Computed values

| formula | symmetry | system | functional | remark | result |
|---|---|---|---|---|---|
| In-Ga-O in the amorphous phase (In:Ga at. ratio 1:5) | - | O atom (bonded to 3 In and 1 Ga; 3.55 Å from the defect) at interstitial H (charge +1; as a hydroxyl; nearest metals Ga at 2.3 Å, Ga at 2.5 Å, Ga at 2.7 Å, In at 2.9 Å and In at 3.1 Å) | LAK on r²SCAN geometries | such values missed their lab check; a learned potential made the glass | ¹⁷O C_Q 2.42 MHz |
| Ni2Al3 | P-3m1 | Ar_{i}, in a 1 bar argon atmosphere, barring compound formation | RPBE on rescaled r²SCAN geometries | not checked against measurements | common logarithm of the equilibrium Ar-to-host atom ratio in solid solution at 100 °C -95.9; common logarithm of the equilibrium Ar-to-host atom ratio in solid solution at 400 °C -56.1; common logarithm of the equilibrium Ar-to-host atom ratio in solid solution at 800 °C -37.6 |
| (V_O + 2H) defect near the interface of HfO2/SiO2 with Si0.75Ge0.25(001) strained to the Si lattice | - | a-SiO2 region, distance d = 0.9 Å from interface 1, SiO2 on the top Si0.75Ge0.25(001) face | DFT-r2SCAN | one site in one model; this method missed its lab check | d(Si-H), q = 0 1.468 Å; ν̃_harm(Si-H), charge state 0 2287 cm⁻¹; Si-H stretch wavenumber with anharmonic correction, charge 0 2220 cm⁻¹; Si-D stretch frequency in the harmonic approximation, charge state 0 1645 cm⁻¹; Si-D stretch frequency including anharmonicity, defect charge 0 1610 cm⁻¹ |
| α-cristobalite SiO2(101) with 4.9 single Si-OH groups per nm² | - | reaction O-Co(acac)2* + H2O → O-Co(OH)(acac)* + Hacac (co-reactant's ligand exchange; following O-H* + Co(acac)3 → O-Co(acac)2* + Hacac; the grafted Co is bonded to one O and one OH of the surface), cell cross-section 1.63 nm² parallel to the surface | rev-vdW-DF2//r²SCAN+rVV10 | not checked against measurements; a structure isn't fully relaxed; its electronic state is in doubt | ΔE_rxn from the separated reactants to the separated products 1.76 eV; E_des (product) 1.64 eV |
| gas-phase dissociative ionization e⁻ + C2F5CH=CH2 → CH2CHCF2 + CF3⁺ + 2 e⁻ | - | parent molecule: 3,3,4,4,4-pentafluoro-1-butene | CCSD(T)//ωB97X-D3(BJ) | - | 0 K thermochemical limit for the reaction 12.72 eV |
| wurtzite-type BeO with magnesium substituted on 8.33% of the cation sites | - | 0 GPa, one Be44Mg4O48 quasirandom supercell, spatially uniform +P to −P switching through P6_3/mmc | r²SCAN+rVV10 | - | V_TS per cation 16.17 Å^3; c/a (TS) 1.805; calculated bandgap (at the transition state) 6.40 eV |
| In-Ga-O in the amorphous phase (In:Ga at. ratio 2:1) | - | O atom (of a hydroxyl; neighbours In at 2.26 Å (which has 6 O), In at 2.32 Å (6 O); H at 0.973 Å; 0.97 Å from the defect) at interstitial H (charge +1; as a hydroxyl; nearest metals In at 2.5 Å, Ga at 2.6 Å, In at 2.6 Å, Ga at 2.8 Å and In at 2.8 Å) | DFT-r2SCAN | not checked against measurements; a learned potential made the glass; without the cell's charged background, about 0.2 eV higher per unit of positive charge; with the core hole its sign may differ | O 1s XPS binding energy shift (initial-state approximation) referenced to the mean of all O sites in the defect-free film 0.67 eV; initial-state O 1s core-level binding energy shift relative to the same atom in the defect-free structure 0.88 eV |
| anatase TiO2 (I41/amd) with Sb on 3.12% of the Ti sites (9.1×10²⁰ cm⁻³) | - | periodic array of neutral dopants, at the undoped r2SCAN lattice, no spin-orbit coupling | TASK on r²SCAN geometries | not checked against measurements | electron–dopant coupling strength (RMS matrix element × cell volume, Δk = 0.66 Å⁻¹, 0.12 eV from the CB edge) 36 eV Å³ |
| Zn substituting for Si near the a-SiO2/a-InGaZnO4 interface | - | d = 2.3 Å from interface 1 into a-SiO2, local coordination 4 × O | DFT-HSE06 | one site in one model; shallow levels aren't counted; includes a wider rearrangement of the stack | preferred charge state for a Fermi level at the valence band top of amorphous InGaZnO4 2 e; q(E_F = E_CBM), a-InGaZnO4 -1 e |
| bare anatase TiO2 (001) slab | - | etch step NF3(g) → 2 F (each on 1 Ti) + NF (on 1 O), with the surface's Ti-O and Ti-O parted (NF3 breaking its N-F bond), simulation cell with a 1.28 nm² cross-section parallel to the surface | transition-state theory on rev-vdW-DF2//r²SCAN+rVV10 | not checked against measurements; the surface is metastable, as it has a lower form | log10 of the rate per vacant site in s⁻¹ for barrier crossing from the gas phase, 1 Torr and 25 °C 0.7; log10 of the rate per vacant site in s⁻¹ for barrier crossing from the gas phase, 1 Torr and 250 °C 0.9; log10 of the rate per vacant site in s⁻¹ for barrier crossing from the gas phase, 1 Torr and 600 °C 1.2; log10 of the rate coefficient in s⁻¹ for crossing the activation barrier from the adsorbed state, 25 °C 8.8; log10 of the rate coefficient in s⁻¹ for crossing the activation barrier from the adsorbed state, 250 °C 10.1 |
| reaction Ru(acac)3(g) + 45/16 Al(CH3)3(g) → Ru(s) + 45/16 Al(acac)(CH3)2(g) + 3/8 CHCCHCO(g) + 9/4 CH4(g) | - | acac: acetylacetonate | r²SCAN+rVV10//rev-vdW-DF2 | this method missed its lab check, putting depositions too far uphill | reaction energy (electronic) -6.38 eV; reaction free energy at 200 °C with each gas at 1 bar -7.16 eV; reaction free energy at 300 °C with each gas at 1 bar -7.31 eV; reaction free energy at 400 °C with each gas at 1 bar -7.47 eV |
| a-InGaZnO (In:Ga:Zn = 3:2:1) | - | O atom (neighbours Ga at 1.83 Å (which has 3 O), Ga at 1.88 Å (4 O), Zn at 2.01 Å (4 O); 1.74 Å from the defect) at an O vacancy (charge 0; the missing O was bonded to 1 In, 1 Ga and 1 Zn; nearest metals Zn at 2.1 Å, In at 2.3 Å, Ga at 2.5 Å, Ga at 2.6 Å and Zn at 3.2 Å) | r²SCAN with a full core hole | such values missed their lab check; a learned potential made the glass | shift in the O K-edge absorption threshold with respect to the same atom without the defect -0.43 eV; defect-induced shift of the same atom's O K-edge absorption centroid 0.92 eV |
| elementary step Mo(NH2)(HI)I3* → Mo(NH2)I3* + HI* on the Mo/N termination of β-Mo2N(001) | - | - | optB88-vdW//rev-vdW-DF2 | this method puts whole depositions too far uphill; the program warned about an electronic state; close to its periodic image, so may depend on the cell's size | reaction energy relative to isolated adsorbed species, without coadsorbate interactions -0.49 eV |
| Mo(110), with half a layer of O in threefold hollows (2×1) | - | C atom (in C12H10Co2O6; bonded to O, C and 2 Co) of reacted dicobalt hexacarbonyl tert-butylacetylene (rearranged), coverage 0.55 per nm² | r²SCAN ΔSCF on r²SCAN+rVV10 geometries | not checked against measurements; other products may be lower | core-level C 1s binding-energy shift (relative to C bonded to O and Co in gaseous CCTBA, a mean over 6 such atoms, after adding the adsorbate-free surface's work function) -2.84 eV; initial-state part of the C 1s shift (relative to C bonded to O and Co in gaseous CCTBA, a mean over 6 such atoms, after adding the adsorbate-free surface's work function) 0.03 eV; final-state (screening) part of the C 1s shift (relative to C bonded to O and Co in gaseous CCTBA, a mean over 6 such atoms, after adding the adsorbate-free surface's work function) -2.87 eV |
| a-InGaZnO (In:Ga:Zn = 2:3:1) | - | O atom (neighbours Ga at 1.82 Å (which has 4 O), In at 2.05 Å (5 O), In at 2.15 Å (6 O); 1.91 Å from the defect) at an O vacancy (charge +2; the missing O was bonded to 2 In, 1 Ga and 1 Zn; nearest metals In at 2.3 Å, In at 2.6 Å, Zn at 2.7 Å, Ga at 2.7 Å and In at 3.4 Å) | r²SCAN ΔSCF | not checked against measurements; a learned potential made the glass; without the cell's charged background, about 0.2 eV higher per unit of positive charge | O 1s binding energy relative to the average for oxygen in the defect-free film 0.78 eV |
| Ge(100)-p(2×2) (clean, buckled dimers) | - | surface Ge atom (bonded to 3 Ge, and to I of the adsorbate; 0.6 Å below the adsorbate-free surface's top heavy atom; one of 3 alike) beside intact adsorbed HfI4, surface concentration Γ = 0.78 nm⁻² | r²SCAN+rVV10 | - | shortest Ge–Ge bond length 2.46 Å; maximum bond distance r_max(Ge–Ge) 2.57 Å; distance from surface Ge to the bonded I atom of the adsorbate 2.92 Å |
| gaseous Zr(CF3)Cl3 | - | name: trichloro(trifluoromethyl)zirconium | G0W0@ωB97X-D3(BJ)//ωB97X-D3(BJ) | not checked against measurements | vertical ionization energy from occupied level 7 (counted from the HOMO, degenerate levels as one) 15.7 eV; vertical ionization energy from occupied level 8 (counted from the HOMO, degenerate levels as one) 16.7 eV; vertical ionization energy from occupied level 9 (counted from the HOMO, degenerate levels as one) 19.0 eV; vertical ionization energy from occupied level 10 (counted from the HOMO, degenerate levels as one) 19.8 eV; vertical ionization energy from occupied level 11 (counted from the HOMO, degenerate levels as one) 23.1 eV; vertical ionization energy from occupied level 12 (counted from the HOMO, degenerate levels as one) 25.2 eV |
| fluorinated m-ZrO2 (001) bearing 7.5 bridge-bonded F per nm² | - | recoil ejection of ZrF2 from the surface, outward-normal kick to the whole ZrF2 group incl. shared ligands, 4 Zr-O and 2 F-Zr bonds to the surface, Zr 1.14 Å below the highest atom, 1.07 nm² cell, 0 K | r²SCAN molecular dynamics | not checked against measurements | kinetic energy left in the outward centre-of-mass motion of ZrF2O once free of the surface, estimated for a recoil of 13.88 eV 0.75 eV; kinetic energy left in the outward centre-of-mass motion of ZrF2O once free of the surface, estimated for a recoil of 14.36 eV 1.39 eV; kinetic energy left in the outward centre-of-mass motion of ZrF2O once free of the surface, estimated for a recoil of 23.93 eV 10.84 eV |
| gaseous NbHEt4⁺ | - | doublet, rearranged, cation of: tetraethylhydridoniobium | ωB97X-D3(BJ) | - | shortest d(Nb–C) 2.119 Å |
| shorted MIM capacitor with a wurtzite Al0.67Sc0.33N(0001) dielectric and Pd(110) electrodes | - | MFM stack with abrupt interfaces, single-domain FE of 8 cation layers, lower-fraction cation in ordered zigzag chains, FCC palladium strained to the FE lattice | r²SCAN+rVV10 | this method missed its lab check; the electrode is strained by up to 5.6%; an electrode reconstructed; includes any change in the interface's bonding | change in electron Schottky barrier height on polarization reversal (P away from minus toward the electrode) 0.78 eV; effective screening length 0.035 Å |
| Ag adatom on Mg(0001) | - | - | r²SCAN+rVV10 | - | distance to the closest Mg atom at the energetically most favorable site 2.67 Å; adatom height at the lowest-energy site, relative to the outermost atom of the clean surface 1.76 Å; absolute value of the Hirshfeld-projected spin moment on the adatom, most stable site 0.00 Bohr magnetons; hcp-site energy referenced to the fcc site -0.004 eV |
| β-Si3N4 | P63/m | Nb on Si's site, charge 0, spin 1/2, about Cs symmetry, nucleus: Si with 4 N at 1.69 to 1.77 Å, 2.97 Å from the atom with the most spin | DD-PBE0 on HSE06 geometries | the isotropic part lacks core polarization | ²⁹Si isotropic hf coupling (A_xx + A_yy + A_zz)/3 -42.8 MHz; A_dip(²⁹Si) (A∥ = A_iso + 2A_dip) -1.51 MHz |
| zirconium nitride | Fm-3m | calcium diffusing by the vacancy mechanism, replacing zirconium, with a zirconium-site vacancy as its partner | DFT-r2SCAN | not checked against measurements; activation energies built on it missed their lab check | migration barrier in all three dimensions 4.46 eV; E_saddle,max (solute hops) − E_min (solute–vacancy pair) 3.38 eV |
| NiCl2 on the Al/Ni-terminated NiAl(110) surface at an initial Ni adatom coverage of 22.4 nm⁻² | - | 0.94 nm² of surface per periodic cell | RPBE//rev-vdW-DF2 | the same calculation in rev-vdW-DF2 missed its lab check on clean surfaces; the surface itself rearranges; the layer rearranges into a higher form than its reference, and a lower one may exist; an adsorbed state may be short-lived | adsorption energy E_ads (negative = bound) -3.62 eV; shift in adsorption energy vs. the clean surface (positive if weaker) -1.62 eV |
| clean alpha-Al2O3 (0001) | - | band of the antisymmetric Al-O stretch of O bonded to three Al and Mo (2 modes per cell) at the reacting site after the step MoCl5 → MoCl4* + Cl*, cell covering 1.4 square nanometres | r²SCAN+rVV10 | the product may have lower forms | mean bond distance of the stretching bonds 1.839 Å; Cartesian spring constant between the bonded atoms along the internuclear axis 8.6 eV/Å² |
| hydroxylated rutile SnO2(110), with 4.7 terminal OH and 4.7 bridging OH per nm² | - | C atom (in C2H6GaO; bonded to 3 H and C) of the adsorbed product of the step O-GaEt2* + H2O → O-GaEt(OH)* + C2H6 (earlier: GaEt3 binds at O-H and loses Et as C2H6), coverage 0.78 per nm² | r²SCAN ΔSCF on r²SCAN+rVV10 geometries | not checked against measurements; the product may have lower forms | C 1s BE shift from TEGa vapor (reference atom: C bonded to 3 H and C) -0.52 eV; initial-state part of the C 1s shift (relative to C bonded to 3 H and C in gaseous GaEt3) 0.39 eV; screening part of the C 1s XPS binding-energy shift relative to C bonded to 3 H and one C in gas-phase TEGa -0.91 eV |
| zincblende gallium arsenide | - | nearest-neighbor Be_{Ga}–O_{As} pair, charge 0, C3v symmetry, local vibrational mode: the 2nd highest of 3, 2-fold degenerate | PBEsol at r²SCAN's lattice | - | harmonic frequency calculated in the 64-atom host supercell with one k-point 391 cm⁻¹ |
| hexagonal gallium nitride | - | nearest-neighbor Zn_{Ga}–V_{N} pair, +1 charge state, S = 1/2, symmetry close to Cs | DD-PBE0 on HSE06 geometries | this charge is never the stable one | total net spin on gallium atoms 0.57 electrons; total net spin on nitrogen atoms 0.34 electrons; total net spin on zinc atoms 0.09 electrons |
| ordered Mg0.5Zn0.5O | Pmc21 | Fe_{Mg}, atomically ordered alloy | DFT-HSE06 | this method missed its lab check on levels | zero-phonon transition energy for hole capture by the q = 0 defect 3.03 eV; Franck–Condon shift for hole capture at charge 0 1.07 eV; mean phonon energy E_ph for capture of a hole by the 0 charge state 68 meV; lower bound on the Huang–Rhys factor S for hole capture in charge state 0 15.7; classical NMP hole-capture barrier (initial charge state 0) 0.91 eV; luminescence peak if a centre of charge 0 captures a hole radiatively 1.97 eV |
| titanium trialuminide | I4/mmm | chromium diffusing by the vacancy mechanism, Cr substituting for Al together with an Al vacancy as the initial state, whose lowest-energy solute-vacancy complex places Cr on an Ti site | PBEsol on r²SCAN geometries | not checked against measurements; an upper bound; activation energies built on it missed their lab check | E_m in the (001) plane 1.14 eV; upper bound on the migration barrier for three-dimensional diffusion 1.43 eV; E_saddle,max (solute hops) − E_min (solute–vacancy pair) 0.87 eV |
| Ru(chd)(CO)3 adsorbed on Al-terminated RuAl(100) precovered with 22.3 Ru per nm² | - | 1.61 nm² cell, chd: 1,3-cyclohexadiene | RPBE//rev-vdW-DF2 | the same calculation in rev-vdW-DF2 missed its lab check on clean surfaces; the surface itself rearranges; may include the slab's own magnetism; the layer rearranges into a higher form than its reference, and a lower one may exist; an adsorbate's ring lies on the surface, and has nearly left its metal; it may split as it lands; the search may have missed a lower arrangement of the layer; it binds differently on the clean surface | shift in adsorption energy vs. the clean surface (positive if weaker) -2.71 eV |
| hydroxylated m-HfO2(-111) with terminal and bridging OH coverages of 2.3 and 2.3 nm⁻² | - | N atom (in C4H12GaN2; bonded to 2 C and Ga, and to Hf of the surface; one of 2 alike) of the adsorbed product of the step O-H* + Ga(NMe2)3 → O-Ga(NMe2)2* + HNMe2, surface concentration Γ = 0.76 nm⁻² | r²SCAN+rVV10 | the product may have lower forms | shortest N–C bond length 1.47 Å; distance from N to its farthest bonded C neighbor 1.48 Å; nitrogen–gallium bond length 1.90 Å; adsorbate–surface N–Hf bond length 2.56 Å; z coordinate relative to the highest non-hydrogen atom of the slab without adsorbate 0.7 Å |